GGA-PBE predicts that the SnPtTe4 (100) surface [C2/m, no. 12] (16.4 Å thick) (remark: doubtful: it includes the strain energy of another functional's geometry) has a surface energy σ of 0.02 J/m^2.
GGA-PBEsol predicts that the WMo (010) surface [Cmme, no. 67] (8.9 Å thick) has a surface energy σ of 3.31 J/m^2.
GGA-PBEsol gives the CoPtAgAl (110) surface [F-43m, no. 216] (4.3 Å thick) a surface energy σ of 1.46 J/m^2.
GGA-PBEsol predicts that the Cu3Zn (110) surface [Pmmm, no. 47] (6.3 Å thick) has a surface energy σ of 1.38 J/m^2.
PET-OMat-S (machine-learned potential) gives the Hg4ZnSe5 (11-20) surface [R3m, no. 160] (4.3 Å thick) a surface energy σ of 0.09 J/m^2.
In the lab, InP (F-43m) shows a surface energy of 0.86 J/m² ((110) face, fracture surface energy). PET-MAD-S 1.6 (machine-learned potential) gives the (11-20) surface of wurtzite InP [P63mc] (14.7 Å film) a surface energy σ of 0.65 J/m^2.
GGA-PBE gives the (10-10) surface of Al2InN3 [P-3m1] (5.2 Å film) a surface energy σ of 2.60 J/m^2.
PET-OMat-S (machine-learned potential) gives the Cu2NI (100) surface [C2, no. 5] (7.0 Å thick) a surface energy σ of 0.31 J/m^2.
In the lab, TiO2 (rutile, P42/mnm) shows a mean surface energy of 2.2 J/m² (surface enthalpy). rev-vdW-DF2 predicts that the bronze-phase titania (100) surface (17.6 Å thick) (remark: doubtful: it includes the strain energy of another functional's geometry) has a surface energy σ of 0.93 J/m^2.
Experiment gives SiO2 (amorphous, fused silica) a mean surface energy of 0.3 J/m² (approximate, solid-vapour). DFT-LDA predicts that a (110) slab of orthorhombic tridymite (silicon dioxide) [C2221, no. 20] (13.2 Å thick) (remark: doubtful: it includes the strain energy of another functional's geometry) has a surface energy σ of 1.95 J/m^2.
GGA-PBEsol predicts that the NbVN2 (11-20) surface [P3m1, no. 156] (6.1 Å thick) has a surface energy σ of 1.65 J/m^2.
PET-OMat-S (machine-learned potential) predicts that the WGeSi (001) surface [Cmcm, no. 63] (4.6 Å thick) has a surface energy σ of 1.64 J/m^2.